DFT results

When a Si atom (in SiH3; bonded to 3 H, and to 3 Ta of the surface) of the adsorbed product of the step SiH4 → SiH3* + H* on clean Ta(110) surface (adsorbed at an areal density of 0.81/nm²) is calculated with r2SCAN+rVV10 (remark: the product may have lower forms), the smallest bond length d(Si–H) is 1.49 angstrom, the longest Si-H bond distance is 1.67 angstrom, the shortest Si–Ta bond length to the surface is 2.60 angstrom, the maximum Si–Ta bond distance to the substrate is 2.63 angstrom and the height above the topmost non-hydrogen atom of the adsorbate-free surface is 1.9 angstrom.